Simulation summary

Within HSE06-D3(BJ)//r2SCAN+rVV10 with a ωB97M-V cluster correction, the etch step (*O)3Si(NH2) + HF(g) + H2O(g) → (*O)2SiF(NH2) + *OH + H2O(g) (HF breaking the Si-O back bond, with H2O as the proton's relay) on α-cristobalite SiO2(101) with 4.9 NH2 per nm² (1.63 nm² cell) (remark: not checked against measurements; the surface is metastable, as it has a lower form) is found to have a co-adsorption energy of the two reactant molecules (negative if bound) of -1.21 eV, an energy of the separated products relative to the separated reactants of 0.50 eV and a reaction energy before product desorption (relative to isolated reactants) of -0.13 eV.